PBEsol gives silicon carbide (P2_1, No. 4) a mean distance from the C site to its 4 nearest neighbours of 1.853 Å.
PBEsol predicts that Ge7C (Cm, No. 8) has a mean distance from the C site to its 4 nearest neighbours of 2.132 Å.
PBEsol gives CSi2 (Cm, No. 8) a mean distance from the C site to its 4 nearest neighbours of 1.913 Å.
LDA predicts that CSi5 (C2/m, No. 12) has a mean distance from the C site to its 4 nearest neighbours of 1.910 Å.
r2SCAN gives Sn6CSi3 (Cm, No. 8) a mean distance from the C site to its 4 nearest neighbours of 2.239 Å.
PBE predicts that CSn2N4 (Pm, No. 6) has a mean distance from the C site to its 4 nearest neighbours of 1.666 Å.
PBE gives Ge4C (C2/m, No. 12) a mean distance from the C site to its 4 nearest neighbours of 2.095 Å.
PBE gives CSiO4 (C2, No. 5) a mean distance from the C site to its 4 nearest neighbours of 1.395 Å.
PBE predicts that CSnO4 (P2_1, No. 4) has a mean distance from the C site to its 4 nearest neighbours of 1.402 Å.
PBE predicts that Ge3C (Cm) has a mean distance from the C site to its 4 nearest neighbours of 2.119 Å.
PBE predicts that CGeSi10 (Cm, No. 8) has a mean distance from the C site to its 4 nearest neighbours of 2.079 Å.
r2SCAN predicts that ordered CGe0.5Si0.5 (C2/m, No. 12) has a mean distance from the C site to its 4 nearest neighbours of 1.773 Å.